{"compound": "Ag₆AsPS₆", "space_group": "#146", "system": "+1.2% uniaxial strain along [0001]", "method": "DFT-r2SCAN", "electron band mass [m₀]": 0.48}
{"compound": "CdS", "space_group": "#186", "system": "+0.5% biaxial strain in the (10-10) plane", "method": "DFT-PBE", "electron band mass [m₀]": 0.12, "expt.": "unstrained CdS (phase not stated): electron mass 0.2 m_e (isotropic)"}
{"compound": "SnHfO4", "space_group": "I41/a", "method": "optB88-vdW", "electron band mass [m₀]": 0.40}
{"compound": "AlBN₂", "space_group": "#156", "method": "DFT-PBEsol", "electron band mass [m₀]": 0.49}
{"compound": "BaCdPF", "space_group": "#129", "method": "DFT-PBE", "electron band mass [m₀]": 0.27}
{"compound": "SnZnO2", "space_group": "P4mm", "system": "at 3 GPa", "method": "r²SCAN+rVV10", "electron band mass [m₀]": 0.43}
{"compound": "α-AlPO₄", "method": "DFT-PBE", "electron band mass [m₀]": 0.53}
{"compound": "NaBiHf2O6", "space_group": "P4mm", "method": "DFT-PBE", "electron band mass [m₀]": 0.97}
{"compound": "ordered GaP₀.₈As₀.₂", "space_group": "#160", "system": "-0.8% uniaxial strain along [1-100]", "method": "DFT-PBEsol", "electron band mass [m₀]": 0.33}
{"compound": "Cs2SnBrClI4", "space_group": "I4mm", "system": "-1.5% biaxial strain in the (001) plane", "method": "DFT-r2SCAN", "electron band mass [m₀]": 0.32}
{"compound": "Cs₄ZnPAs", "space_group": "#160", "method": "DFT-r2SCAN", "electron band mass [m₀]": 0.30}
{"compound": "HfTi3O8", "space_group": "C222", "method": "SCAN", "electron band mass [m₀]": 0.72}
{"compound": "Cd5ZnS5Se", "space_group": "P2", "method": "DFT-r2SCAN", "electron band mass [m₀]": 0.15}
{"compound": "LuGaAl₂O₆", "space_group": "#8", "method": "DFT-PBE", "electron band mass [m₀]": 0.35}
{"compound": "ScIn2AlO6", "space_group": "R3", "method": "DFT-PBEsol", "electron band mass [m₀]": 0.33}
{"compound": "ScTaO₄", "space_group": "#115", "method": "BLYP", "remark": "doubtful", "electron band mass [m₀]": 0.67}
{"compound": "3R-MoSSe", "space_group": "#160", "system": "+1% biaxial strain in the (0001) plane", "method": "DFT-PBE", "electron band mass [m₀]": 0.62}
{"compound": "ordered Mg₀.₇₅Cd₀.₂₅O", "space_group": "#221", "system": "-1% biaxial strain in the (111) plane", "method": "AM05", "electron band mass [m₀]": 0.26}
{"compound": "Ag₂Nb₄O₁₁", "space_group": "#12", "method": "DFT-PBEsol", "remark": "doubtful", "electron band mass [m₀]": 1.26}
{"compound": "ordered Si₀.₂₅Ge₀.₇₅O₂", "space_group": "#5", "system": "+2% uniaxial strain along [100]", "method": "DFT-PBEsol", "electron band mass [m₀]": 0.51}
{"compound": "Sn3GeO8", "space_group": "C2/m", "method": "DFT-PBE", "electron band mass [m₀]": 0.19}
{"compound": "ordered CaZr₀.₅Ti₀.₅O₃", "space_group": "#123", "method": "PBE+D2", "electron band mass [m₀]": 0.62}
{"compound": "ScCa₂TaO₆", "space_group": "#25", "method": "DFT-PBE", "electron band mass [m₀]": 0.92}
{"compound": "PbZnSnSe₄", "space_group": "#82", "method": "r²SCAN+rVV10", "electron band mass [m₀]": 0.56}
{"compound": "Ge₂SiN₄", "space_group": "#6", "system": "+1% biaxial strain in the (001) plane", "method": "PBE+D3(BJ)", "electron band mass [m₀]": 0.36}
{"compound": "LiYPCl", "space_group": "#160", "method": "PBE+D3(BJ)", "electron band mass [m₀]": 0.78}
{"compound": "paraelectric SbSI", "space_group": "Pnma", "method": "r²SCAN+rVV10", "electron band mass [m₀]": 0.37}
{"compound": "Zn₂CdSe₃", "space_group": "#36", "system": "on the lattice of Zn2CdS3", "method": "DFT-PBE", "electron band mass [m₀]": 0.11}
{"compound": "MgCu₂SnS₄", "space_group": "#82", "system": "-0.75% uniaxial strain along [001]", "method": "PBE+D3(BJ)", "electron band mass [m₀]": 0.13}
{"compound": "Ba₂PbSnO₆", "space_group": "#87", "system": "at 6 GPa", "method": "PBE+D3", "electron band mass [m₀]": 0.31}
{"compound": "Zn4SiS6", "space_group": "Cc", "method": "DFT-PBEsol", "electron band mass [m₀]": 0.23}
{"compound": "B2NP", "space_group": "P-6m2", "system": "at 4 GPa", "method": "DFT (LDA)", "electron band mass [m₀]": 0.09}